| compound | space group | case | functional | remark | result |
|---|---|---|---|---|---|
| Co<sub>5</sub>CuTi<sub>6</sub> | Cmmm, No. 65 | - | DFT-PBEsol | - | electronic DOS in a window of about ±0.4 eV centered on the Fermi energy 1.124 states/eV per atom; spin polarization near E<sub>F</sub> 10.43 %; G<sub>Hill</sub> 47.64 GPa; Young's modulus (Voigt–Reuss–Hill average) 131.0 GPa; highest spin moment of any atom 0.747 μ_B; VRH Poisson's ratio 0.375 |
| Mo2InGaO8 | Imm2 | at 2.5 GPa | WC | - | electronic DOS in a window of about ±0.4 eV centered on the Fermi energy 0.367 states/eV per atom; spin polarization near E<sub>F</sub> 37.03 %; highest spin moment of any atom 0.999 μ_B |
| ScMn<sub>2</sub>Al<sub>5</sub> | I4/mmm, No. 139 | +1.6% biaxial strain in the (001) plane, other dimensions held | DFT-r2SCAN | - | electronic DOS in a window of about ±0.4 eV centered on the Fermi energy 0.393 states/eV per atom; highest spin moment of any atom 3.260 μ_B; strain energy per atom 4.717 meV/atom; average in-plane normal stress (+ tensile, − compressive) 3.065 GPa |
| NbSn2PtS8 | P2/m | - | rev-vdW-DF2 | - | electronic DOS in a window of about ±0.4 eV centered on the Fermi energy 0.299 states/eV per atom |
| ordered WSe<sub>1.2</sub>Te<sub>0.8</sub> | P-3m1, No. 164 | on the lattice of Pt5Se6Te4 | DFT (LDA) | - | electronic DOS in a window of about ±0.4 eV centered on the Fermi energy 0.989 states/eV per atom |
| FeCoSi | Pnma, No. 62 | at 2.5 GPa | HISS | doubtful: the run may have ended in a false, metastable or unconverged electronic or spin state | electronic DOS in a window of about ±0.4 eV centered on the Fermi energy 0.257 states/eV per atom; spin polarization near E<sub>F</sub> -28.30 %; highest spin moment of any atom 2.868 μ_B |
| V5Ni | P63/mmc | +3.6% shear strain between [1-100] and [0001] | DFT-PBEsol | - | electronic DOS in a window of about ±0.4 eV centered on the Fermi energy 1.188 states/eV per atom; strain energy per atom 3.642 meV/atom; shear stress τ 2.563 GPa |
| La<sub>2</sub>MnPt<sub>3</sub>As<sub>4</sub> | P-4m2, No. 115 | spins alternating (001) planes | DFT-PBEsol | - | electronic DOS in a window of about ±0.4 eV centered on the Fermi energy 0.510 states/eV per atom; highest spin moment of any atom 3.373 μ_B; energy referenced to the solution from a ferromagnetic initial guess -8.50 meV per Mn atom |
| ordered Si<sub>4</sub>Sn<sub>0.5</sub>Ge<sub>2.5</sub>C | Fmm2, No. 42 | +1.5% shear strain between [100] and [010] | DFT-r2SCAN | - | electronic DOS in a window of about ±0.4 eV centered on the Fermi energy 0.097 states/eV per atom; strain energy per atom 0.653 meV/atom; shear stress τ 0.750 GPa |
| WMo15 | Pm-3m | - | MS-PBEl | - | electronic DOS in a window of about ±0.4 eV centered on the Fermi energy 0.628 states/eV per atom |
| Ti6C5O | C2/m | - | DFT-r2SCAN | - | electronic DOS in a window of about ±0.4 eV centered on the Fermi energy 0.262 states/eV per atom |
| Cu<sub>5</sub>Al<sub>6</sub> | Immm, No. 71 | on the lattice of Pt5Al6 | DFT-PBEsol | - | electronic DOS in a window of about ±0.4 eV centered on the Fermi energy 0.315 states/eV per atom |